Na3Co(AsO4)(BO3) (space group P21/m)
functional: r2SCAN+U
energy of formation: -1.91 eV per atom